Simulation summary

- AuIn5S4Se4 (P-42m): HSE06 theoretical band gap Eg 1.24 eV
- cadmium aluminate (CdAl2O4) (Imma): LDA effective mass of electrons 0.29 m₀
- Cr2Zn2CoNi (Amm2): PET-OMat-S (machine-learned potential) bulk modulus 153 GPa
- In2WO6 (I-42m): r2SCAN volume 13.0 Å3/atom